Simulation summary

At the PBEsol level, a single Mn atom adsorbed at the B step edge (triangular microfacet) of Rh(111) shows a nearest-neighbor Rh distance at the step foot of 2.47 Å, an atoms-in-molecules (Bader) charge at the step foot of 0.66 e and a magnitude of the Hirshfeld spin moment at the step's foot of 3.99 μB.